First-principles data

| Formula | Space group | Case | Theory | Remark | Result |
|---|---|---|---|---|---|
| Zr2PtNi | Pmn21 | - | DFT (r2SCAN) | - | near-Fermi-level density of states (DOS, window half-width ≈ 0.4 eV) 0.755 states/eV per atom; VRH shear modulus G 41.98 GPa; VRH-averaged elastic modulus E 115.9 GPa; polycrystalline Poisson's ratio ν (Hill average) 0.380; longitudinal wave velocity of the polycrystalline aggregate 4.642 km s⁻¹; isotropic aggregate V_S 2.039 km s⁻¹ |
| Ba2RuIrGa6 | Fm-3m | Hg_Ga, 1 out of 24 | DFT (LDA) | - | near-Fermi-level density of states (DOS, window half-width ≈ 0.4 eV) 0.394 states/eV per atom |
| SrMo8C9 | R3m | pair in the far arrangement | LAK | - | near-Fermi-level density of states (DOS, window half-width ≈ 0.4 eV) 0.438 states/eV per atom |
| Sr2Ca2Au | C2/m | neutral Au vacancy, 30-atom cell | r2SCAN-L | - | near-Fermi-level density of states (DOS, window half-width ≈ 0.4 eV) 1.113 states/eV per atom |
| Zr2Pd3NiAl2 | P3m1 | - | DFT (LDA) | - | near-Fermi-level density of states (DOS, window half-width ≈ 0.4 eV) 0.600 states/eV per atom |
| HfTiN | P3m1 | neutral Hf vacancy, 27-atom cell | DFT (r2SCAN) | - | near-Fermi-level density of states (DOS, window half-width ≈ 0.4 eV) 0.700 states/eV per atom |
| V7Ru | Im-3m | - | AM05 | - | near-Fermi-level density of states (DOS, window half-width ≈ 0.4 eV) 1.288 states/eV per atom |
| Pt2Si3 | P63/mmc | Re substituting for Si (4-fold site), 1 in 18 | DFT (LDA) | - | near-Fermi-level density of states (DOS, window half-width ≈ 0.4 eV) 0.360 states/eV per atom |
| MoIr3 | P63/mmc | Ca substituting for Ir, 1 in 18 | HISS | - | near-Fermi-level density of states (DOS, window half-width ≈ 0.4 eV) 0.470 states/eV per atom |
| Mn2Al | Fmmm | - | SOGGA | - | near-Fermi-level density of states (DOS, window half-width ≈ 0.4 eV) 0.797 states/eV per atom |
| Mg2Sc6C | Fm-3m | N_C, 1 out of 4 | rev-vdW-DF2 | - | near-Fermi-level density of states (DOS, window half-width ≈ 0.4 eV) 1.178 states/eV per atom |
| ZrNi4Ag | F-43m | neutral Zr vacancy, 24-atom cell | hybrid DFT (HSE06) | - | near-Fermi-level density of states (DOS, window half-width ≈ 0.4 eV) 0.389 states/eV per atom; near-E_F spin polarization -45.25 %; M_tot per cell 6.143 μB; maximum spin magnetic moment on a single atom 0.552 μB |
| Y3Pt2AgIn3 | P31m | neutral In_i, 27 atoms per supercell | hybrid DFT (HSE06) | - | near-Fermi-level density of states (DOS, window half-width ≈ 0.4 eV) 0.331 states/eV per atom |
| Mn7InN2 | P4/mmm | neutral V_N, 40 atoms per supercell | DFT (r2SCAN) | - | near-Fermi-level density of states (DOS, window half-width ≈ 0.4 eV) 0.532 states/eV per atom; near-E_F spin polarization -46.67 %; M_tot per cell 96.12 μB; maximum spin magnetic moment on a single atom 3.807 μB |
| Ag2SnSb | P21/m | neutral Ag_Sn, 32 atoms per supercell | r2SCAN+SOC | - | near-Fermi-level density of states (DOS, window half-width ≈ 0.4 eV) 0.349 states/eV per atom |
| TaWSe3Te | P3m1 | Nb_Ta (next to 3 Se and 3 Te), 1 out of 8 | hybrid DFT (HSE06) | doubtful: the cells may differ in a second way, such as a distortion that only some of them made, so their differences needn't come from the stated change | near-Fermi-level density of states (DOS, window half-width ≈ 0.4 eV) 0.276 states/eV per atom |
| Fe7B3 | P63mc | neutral Fe vacancy (site 1 of 3), 40-atom cell | hybrid DFT (HSE06) | - | near-Fermi-level density of states (DOS, window half-width ≈ 0.4 eV) 0.279 states/eV per atom; near-E_F spin polarization -32.42 %; M_tot per cell 67.99 μB; maximum spin magnetic moment on a single atom 2.893 μB |
| Hf2ScNb5C8 | P1 | close dopant pair | r2SCAN+SOC | - | near-Fermi-level density of states (DOS, window half-width ≈ 0.4 eV) 0.281 states/eV per atom |
| CaMgNi2In4 | Amm2 | Ba_Ca, 1 out of 4 | hybrid DFT (HSE06) | - | near-Fermi-level density of states (DOS, window half-width ≈ 0.4 eV) 0.309 states/eV per atom |
| TiTe | Pnma | P_Te, 1 out of 16 | DFT (r2SCAN) | - | near-Fermi-level density of states (DOS, window half-width ≈ 0.4 eV) 0.709 states/eV per atom |
| SrLa2AlO | P4/mmm | neutral La vacancy, 30-atom cell | hybrid DFT (HSE06) | - | near-Fermi-level density of states (DOS, window half-width ≈ 0.4 eV) 0.374 states/eV per atom |
| TiTa2V3C3 | P3m1 | - | MS2 | - | near-Fermi-level density of states (DOS, window half-width ≈ 0.4 eV) 0.545 states/eV per atom |
| YSc2Hf3N6 | C2/m | - | hybrid DFT (HSE06) | - | near-Fermi-level density of states (DOS, window half-width ≈ 0.4 eV) 0.197 states/eV per atom |
| SrScPd2Al | I-4m2 | - | r2SCAN+SOC | - | near-Fermi-level density of states (DOS, window half-width ≈ 0.4 eV) 0.672 states/eV per atom |
| FeGa | R-3m | Al_Ga (site 3 of 3), 1 out of 13 | DFT (PBEsol) | - | near-Fermi-level density of states (DOS, window half-width ≈ 0.4 eV) 0.753 states/eV per atom; near-E_F spin polarization -29.79 %; M_tot per cell 22.42 μB; maximum spin magnetic moment on a single atom 2.051 μB |
| Sc4BiSe3 | Pmmm | neutral H_i, 32 atoms per supercell | DFT (PBEsol) | - | near-Fermi-level density of states (DOS, window half-width ≈ 0.4 eV) 0.554 states/eV per atom |
| Ba3Ag2Au2In2 | Cm | - | DFT (r2SCAN) | - | near-Fermi-level density of states (DOS, window half-width ≈ 0.4 eV) 0.622 states/eV per atom; Ba3Au4In2–Ba3Ag4In2 mixing energy (C2/m endmembers as reference) -2.480 meV/atom |
| Ta2MnCo | P4/mmm | - | DFT (r2SCAN) | - | near-Fermi-level density of states (DOS, window half-width ≈ 0.4 eV) 0.387 states/eV per atom; near-E_F spin polarization 41.47 %; maximum spin magnetic moment on a single atom 1.625 μB |
| Ir5Co7 | Pmm2 | - | DFT (r2SCAN) | - | near-Fermi-level density of states (DOS, window half-width ≈ 0.4 eV) 0.884 states/eV per atom; near-E_F spin polarization -35.80 %; maximum spin magnetic moment on a single atom 2.065 μB |
| HfZrTi3N5 | R3m | C substituting for N (site 3 of 5), 5% C | r2SCAN+SOC | - | near-Fermi-level density of states (DOS, window half-width ≈ 0.4 eV) 0.360 states/eV per atom |
| YPd2Al3 | P6/mmm | Ni substituting for Al, 1 in 18 | DFT (PBEsol) | - | near-Fermi-level density of states (DOS, window half-width ≈ 0.4 eV) 0.464 states/eV per atom |
| Rh2CuGe | Fm-3m | neutral Cu_Ge, 32 atoms per supercell | TPSS | - | near-Fermi-level density of states (DOS, window half-width ≈ 0.4 eV) 0.654 states/eV per atom |